| Formula | Theory | Remark | Result |
|---|---|---|---|
| P-doped a-Ti0.50(Si,Ge)0.50/Si0.5Ge0.5 interface (sample 17, dopant on Si site 3 of the film, next to 3 Ti, 1 Ge and 2 Si) | PET-MAD (a learned potential, unrelaxed) | - | E_seg relative to the bulk -0.433 eV |
| sample 11 of the Si0.5Ge0.5/amorphous Ti0.50(Si,Ge)0.50 junction with As in place of Si at film site 2 (neighboring atoms: 2 Ge and 2 Si) | PET-MAD (a learned potential, unrelaxed) | - | E_seg relative to the bulk -0.436 eV |
| B for Si in plane 3 (site 1, with 4 Si as neighbours) at a contact of amorphous Ti0.62(Si,Ge)0.38 on Si0.5Ge0.5, sample 3 | PET-MAD (a learned potential, unrelaxed) | - | E_seg relative to the bulk 0.199 eV |
| interstitial P in the amorphous film of an a-Ti0.50Si0.50/Si contact (site 3, 1 Ti and 6 Si neighbors, sample 22) | r²SCAN (VASP, relaxed) | - | E_seg relative to the bulk -0.208 eV; shift in the Schottky barrier for electrons -0.0954 eV; V_doped − V_undoped 8.35 Å³ |
| In-doped a-Ti0.50Si0.50/Si contact sample 2 (dopant on Si site 1, layer 2, coordination: 1 Ti + 4 Si) | r²SCAN (VASP, relaxed, spin orbit: False) | - | E_seg relative to the bulk -1.32 eV; shift in the Schottky barrier for electrons 0.147 eV; V_doped − V_undoped 8.42 Å³ |
| Sn-doped a-Ti0.50Si0.50/Si contact sample 7 (dopant on Si site 3, layer 1, coordination: 4 Ti + 2 Si) | r²SCAN (VASP, relaxed) | - | E_seg relative to the bulk -0.115 eV; shift in the Schottky barrier for electrons -0.0167 eV; V_doped − V_undoped 5.91 Å³ |
| Sb substituting for Si in plane 1 of the amorphous Ti0.50(Si,Ge)0.50 contact interface with Si0.5Ge0.5 (site 5, 4 Ti and 2 Si neighbors, wide sample 4) | r²SCAN (VASP, relaxed) | - | E_seg relative to the bulk -0.713 eV; shift in the Schottky barrier for electrons 0.00293 eV; V_doped − V_undoped 12.4 Å³ |
| S for Si in the film (site 12, with 4 Ti and 4 Si as neighbours) at a contact of amorphous Ti0.33Si0.67 on Si, sample 1 | HSE06+SOC | - | E_seg relative to the bulk -1.97 eV; shift in the Schottky barrier for electrons -0.0175 eV |
| substitutional Ga on Si site 4 (6 Ti and 2 Si neighbors) in the film of the amorphous Ti0.50Si0.50/Si contact (sample 15) | PET-MAD (a learned potential, unrelaxed) | - | E_seg relative to the bulk -0.186 eV |
| interstitial Sb in the amorphous film of an a-Ti0.50Ge0.50/Ge contact (site 1, 3 Ti and 5 Ge neighbors, sample 1) | PET-MAD (a learned potential, unrelaxed) | - | E_seg relative to the bulk 0.634 eV |
| Si0.5Ge0.5 contacted by amorphous Ti0.50(Si,Ge)0.50 (wide sample 7) with Ga in place of Ge at site 5 of plane 3 (neighboring atoms: 2 Ge, 2 Si) | HSE06+SOC | - | E_seg relative to the bulk -0.372 eV; shift in the Schottky barrier for electrons 0.224 eV |
| Sn-doped a-Ti0.50(Si,Ge)0.50/Si0.5Ge0.5 contact sample 13 (dopant on Si site 1, plane 2, coordination: 1 Ge + 3 Si) | HSE06+SOC | - | E_seg relative to the bulk 0.106 eV; shift in the Schottky barrier for electrons -0.005 eV |
| As for Si in the film (site 5, with 7 Ti and 1 Si as neighbours) at a contact of amorphous Ti0.50Si0.50 on Si, sample 4 | HSE06 (our DFT code, unrelaxed) | - | E_seg relative to the bulk -0.853 eV; shift in the Schottky barrier for electrons -0.120 eV |
| Ga for Si in plane 3 (site 1, with 4 Si as neighbours) at a contact of amorphous Co0.50Si0.50 on Si, sample 3 | HSE06+SOC | the film changed | E_seg relative to the bulk -0.456 eV; shift in the Schottky barrier for electrons 0.387 eV |
| Al for Si in the film (site 5, with 6 Ti and 2 Si as neighbours) at a contact of amorphous Ti0.33Si0.67 on Si, sample 1 | PET-MAD (a learned potential, unrelaxed) | - | E_seg relative to the bulk -0.23 eV |
| Al for Si in plane 4 (site 1, with 1 Ge and 3 Si as neighbours) at a contact of amorphous Ti0.50(Si,Ge)0.50 on Si0.5Ge0.5, sample 3 | HSE06 (VASP, unrelaxed) | - | E_seg relative to the bulk -0.146 eV; shift in the Schottky barrier for electrons 0.779 eV |
| substitutional Se on Si site 10 (5 Ti and 4 Si neighbors) in the film of the amorphous Ti0.50Si0.50/Si contact (sample 24) | r²SCAN (VASP, relaxed) | - | E_seg relative to the bulk -1.29 eV; shift in the Schottky barrier for electrons -0.00621 eV; V_doped − V_undoped 4.74 Å³ |
| Sn substituting for Si in plane 4 (site 3, 4 Si neighbors) at the a-Ni0.50Si0.50/Si interface, sample 4 | PET-MAD (a learned potential, unrelaxed) | - | E_seg relative to the bulk -0.0589 eV |
| S for Ge in plane 1 (site 4, with 1 Ti, 1 Ge and 2 Si as neighbours) at a contact of amorphous Ti0.50(Si,Ge)0.50 on Si0.5Ge0.5, sample 15 | PET-MAD (a learned potential, unrelaxed) | - | E_seg relative to the bulk -1.10 eV |
| C for Si in plane 3 (site 1, with 4 Si as neighbours) at a contact of amorphous Ti0.50Si0.50 on Si, wide sample 10 | r²SCAN (VASP, relaxed) | - | E_seg relative to the bulk -0.274 eV; shift in the Schottky barrier for electrons -0.0277 eV; V_doped − V_undoped -17.5 Å³ |
| Sb for Si in plane 1 (site 1, with 2 Ti and 5 Si as neighbours) at a contact of amorphous Ti0.50Si0.50 on Si, sample 17 | PET-MAD (a learned potential, unrelaxed) | - | E_seg relative to the bulk -0.106 eV |
| Se substituting for Ge in plane 2 (site 2, 4 Ge neighbors) at the a-Ti0.50Ge0.50/Ge interface, sample 1 | PET-MAD (a learned potential, unrelaxed) | - | E_seg relative to the bulk -0.636 eV |
| Sb substituting for Si in plane 5 (site 4, 4 Si neighbors) at the a-Zr0.50Si0.50/Si interface, sample 2 | r²SCAN (VASP, relaxed, spin orbit: False) | - | E_seg relative to the bulk -0.439 eV; shift in the Schottky barrier for electrons -0.644 eV; V_doped − V_undoped -0.644 Å³ |